r2SCAN+D3(BJ) gives ScHf3N2 [P-3m1] a density of states within about 0.4 eV of the Fermi energy of 0.647 states/eV per atom. SevenNet-0 (machine-learned potential) predicts that the (10-10) surface of Pt2PdTe6 [P-31m] (12.1 Å film) has an E_surf of 0.4 J/m2. HSE06 predicts that the (110) face of monoclinic ScNiAl4 intermetallic [P21/m, #11] (t_film = 3.8 Å) has a work function Φ of 4.2 eV. r2SCAN+D3(BJ)-ATM gives the Cs_Ba defect in triclinic barium lanthanum ruthenium oxide Ba2LaRuO6 [P-1, #2] (1/6 substitution) (remark: not the ground state) a computed largest Eg near the Fermi energy of 0.745 eV and a computed E_LUMO − E_HOMO of 0.000 eV. HSE06 gives monoclinic Sn3Cu4SiP8 [C2, #5] (remark: doubtful: it includes the strain energy of another functional's geometry) a formation energy of 0.0 eV/atom. LDA gives the (0001) surface of SnTe2 [P-3m1] (22.8 Å film) (remark: doubtful: it includes the strain energy of another functional's geometry) an E_surf of 0.3 J/m2. WC gives the (001) surface of Y2Nb2C3 [C2/m] (10.9 Å film) a work function Φ of 3.2 eV. r2SCAN-L predicts that tetragonal Al4GaAs2Sb3 [I-4m2, #119] has a direction-averaged hole mass mh (harmonic mean) of 0.205 m_e. optPBE-vdW gives Se substituting for O (next to 1 Ni and 2 W) in NiWO4 [P2/c] (1 in 16) (remark: not the ground state) a total spin moment ms of the cell of 8 μ_B and a highest spin magnetic moment among all atomic sites of 1.559 μ_B. optB88-vdW predicts that hexagonal calcium iridium sulfide Ca5Ir3S12 [P-62m, #189] (remark: doubtful: it includes the strain energy of another functional's geometry) has a formation energy of -1.3 eV/atom. r2SCAN+D3(BJ) gives monoclinic Cu2Sb2SeSTe2 [P2/m, #10] (remark: doubtful) a direction-averaged hole mass mh (harmonic mean) of 0.515 m_e. optB86b-vdW gives a neutral Se-on-Te antisite in TiPtSe3Te [P3m1] (24-atom cell, from the pure elements) (remark: doubtful: it includes the strain energy of another functional's geometry) a defect formation energy of -0.2 eV. r2SCAN+D3(BJ) gives the Bi_S defect (site 3 of 3) in rhombohedral ordered ZnS0.6Te0.4 [R3m, #160] (1/12 substitution) (remark: doubtful: the moment doesn't fit the electron count, so bands are partly filled on this k-mesh) a total spin moment ms of the cell of 0.555 μ_B and a highest spin magnetic moment among all atomic sites of 0.097 μ_B. TM predicts that Ba2ZnIn3Ga4 [P-4m2] has a density of states within about 0.4 eV of the Fermi energy of 0.326 states/eV per atom. AM05 gives trigonal Fe2Co5Ni3 intermetallic [P3m1, #156] a density of states within about 0.4 eV of the Fermi energy of 1.354 states/eV per atom, a degree of spin polarisation around EF of -32.16 % and a highest spin magnetic moment among all atomic sites of 2.213 μ_B. r2SCAN predicts that the (110) face of tetragonal Mg5Zr4 intermetallic [I4/mmm, #139] (t_film = 13.9 Å) has a mean nearest-neighbour (NN) spacing of 3.069 Å, a film thickness (nucleus to nucleus) of 11.56 Å and a closest atom–atom distance of 3.003 Å. LDA predicts that the Va_H^× defect in cubic Li4HF3 [Pm-3m, #221] (32-atom host supercell) has a computed largest Eg near the Fermi energy of 3.471 eV and a computed E_LUMO − E_HOMO of 0.991 eV. HSE03 predicts that a (010) surface slab of FePd5 intermetallic (~11 Å thick) has a density of states within about 0.2 eV of the Fermi energy of 0.509 states/eV per atom, a degree of spin polarisation around EF of -66.41 % and a highest spin magnetic moment among all atomic sites of 3.832 μ_B. vdW-DF2 gives the (010) monoclinic yttrium zinc silicide Y3Zn2Si4 surface [C2/m, #12] (t_film = 8.1 Å) (remark: doubtful: it includes the strain energy of another functional's geometry) an E_surf of 0.8 J/m2. r2SCAN gives a neutral Sb vacancy in La6SnSb [P4/mmm] (32-atom cell) a density of states within about 0.4 eV of the Fermi energy of 1.196 states/eV per atom. SOGGA11 predicts that CoIrPt2Si2 [P-4m2] has an atomic volume of 14 Å³/atom. HSE06 gives the (11-20) surface of Sc2ZrO [P63/mmc] (6.3 Å film) a work function Φ of 3.3 eV. MACE-MPA-0 (machine-learned potential) gives monoclinic Pt4Ta4Si3Ge [Cm, #8] a Voigt–Reuss–Hill shear modulus of 48.87 GPa, an E_Hill of 133.1 GPa, a highest phonon frequency at q = 0 for the cell used in the calculation of 335.7 cm-1, an energy of mixing ΔE_mix (reference states: TaPtGe and TaPtSi, both in space group P21/m) of 6.667 meV atom⁻¹, a Hill-averaged Poisson ratio of 0.362 and a vL (polycrystal) of 3.960 km/s. LDA gives a free-standing 2D crystal of monoclinic HfSe3 (hafnium triselenide) [P21/m, #11] (2 layers thick) an electron affinity χ of 5.1 eV.